{"formula": "tetragonal Mo1 O8 Ti1 Y2", "sg": "I-4", "xc": "DFT-r2SCAN", "most intense Raman peak [cm-1]": 882, "percentage share of the strongest Raman line in the spectrum's area": 42, "Raman scattering efficiency S of the strongest mode [×10⁻⁹ per cm per sr]": 850, "total Raman efficiency S_tot [×10⁻⁹ per cm per sr]": 2000, "directionally averaged high-frequency permittivity": 4.61}
{"formula": "orthorhombic Ba3 Br1 Ga1 S4", "sg": "Pnma", "xc": "r2SCAN+rVV10", "single-axis rms displacement u_rms (Ba, 298 K) [Å]": 0.112, "single-axis rms displacement u_rms (Ga, 298 K) [Å]": 0.094, "single-axis rms displacement u_rms (S, 298 K) [Å]": 0.120, "single-axis rms displacement u_rms (Br, 298 K) [Å]": 0.120}
{"formula": "trigonal I6 Sn1 Th1", "sg": "P-31c", "xc": "r2SCAN and r2SCAN+rVV10", "ε_s": 18}
{"formula": "monoclinic Al4 Ba1 Se7", "sg": "Pc", "xc": "r2SCAN and r2SCAN+rVV10", "highest longitudinal-optic (LO) polar mode frequency [cm-1]": 440}